Calculated properties

hydroxylated monoclinic HfO2(-111), with 2.3 terminal OH, 2.3 bridging OH and 2.3 H2O per nm², one impact of a neutral 50 eV Ar atom, incident along the normal, aimed at a point 0.1 Å from the highest Hf atom, on a line that passes 1.78 Å from O 1.0 Å below the top and 0.10 Å from Hf 2.1 Å below the top, slab at 0 K; RPBE on r2SCAN geometries (remark: not checked against measurements; the pseudopotentials make the closest collision's repulsion too high; one trajectory, not a mean; too near zero to tell its sign); energy of the relaxed post-impact slab and all outgoing species at rest, relative to the initial slab plus the isolated projectile 0.05 eV
Cl-Si(100)(2×1) with one Si-Cl bond on each dimer atom, one impact of a neutral 50 eV Xe atom, polar angle 0°, aim 0.1 Å from highest Si, trajectory clearing Cl at 1.9 Å above the top by 0.75 Å and Si at the top by 0.10 Å, T_slab = 0 K; PBEsol on r2SCAN geometries (remark: not checked against measurements; a longer run might end differently; not converged with the k-mesh; one trajectory, not a mean); energy of the relaxed post-impact slab and all outgoing species at rest, relative to the initial slab plus the isolated projectile 6.76 eV